First-principles data

- CsCuCdSeS [C2/m, monoclinic]: vdW-DF2 (remark: doubtful) harmonic mean of the directional hole effective masses 1.202 m_0
- Rh$_{3}$Sn [P6$_{3}$/mmc, hexagonal]: r2SCAN+SOC formation energy from the elements -0.3 eV/atom
- Tl2Cu2ZrS4 [P-1], Se substituting for S (3-fold site), 1 in 12: BEEF-vdW substitution energy 0.4 eV
- CrMnIrSi [F-43m], As substituting for Si, 1 in 8: PET-OMat-S (machine-learned potential) substitution energy 1.5 eV
- YClBr$_{2}$ [C2/m, monoclinic]: HSE06+D3(BJ) theoretical largest gap near E$_{F}$ 5.053 eV, theoretical occupied-unoccupied gap 5.053 eV
- Ta$_{2}$VO$_{6}$ [P4$_{2}$/mnm, tetragonal], Bi incorporated on the Ta sublattice, substituted fraction x = 1/8: r2SCAN meta-GGA (remark: not the ground state) substitution energy 5.5 eV
- In$_{3}$S$_{4}$ [I4$_{1}$/amd, tetragonal]: HSE06 hybrid DFT electronic density of states near the Fermi level (within about 0.4 eV) 0.300 states/eV per atom
- PdTeSe [P2$_{1}$/m, monoclinic]: HSE06 hybrid DFT theoretical bandgap 0.0 eV
- Y3In3Ga2N8 [Pm], neutral Y-on-In antisite (site 1 of 3), 32-atom cell: r2SCAN meta-GGA average outward movement of the atoms coordinating the defect site 0.055 Å, largest host-atom relaxation distance 0.117 Å
- cerium gallate(001) surface [Pnma, orthorhombic], 8.1 Å thick: PBEsol+SOC electron work function 3.4 eV
- Mg5CuO6 [C2/m]: r2SCAN meta-GGA a-axis lattice constant 5.244 Å, b lattice parameter 8.795 Å, c-axis length 5.248 Å
- Pb4CdTe5 [C2/m]: r2SCAN+SOC (remark: doubtful: the gap is so narrow that the bands may be inverted) harmonic mean of the directional hole effective masses 0.076 m_0
- Cu$_{6}$Zn [R$\bar{3}$, rhombohedral], Cd incorporated on the Zn sublattice, substituted fraction x = 1/4: BEEF-vdW electronic density of states near the Fermi level (within about 0.4 eV) 0.292 states/eV per atom
- CaMgF4 [C2/c], neutral Cu interstitial, 24-atom cell: DFT (PBEsol) total spin magnetic moment of the cell 0.960 μB, largest on-site spin moment 0.163 μB
- CaPt$_{2}$In(10$\bar{1}$0) surface [P6$_{3}$/mmc, hexagonal], 11.8 Å thick: r2SCAN+SOC electron work function 3.7 eV
- SrMgAu5 [I-4m2], (100) surface, 14.3 Å film: HSE12 (remark: doubtful: it includes the strain energy of another functional's geometry) surface energy σ 0.9 J/m^2